DFT results

When the product complex of the gas-phase oxygen transfer Rh(acac) + N2O → RhO(acac) + N2 (triplet; acac: acetylacetonate) is calculated with ωB97X-D3(BJ) (remark: a ground state's spin is unsure), the relative entropy at 298 K and 1 bar (vs. separated reactants) is -147.4 J/(mol K).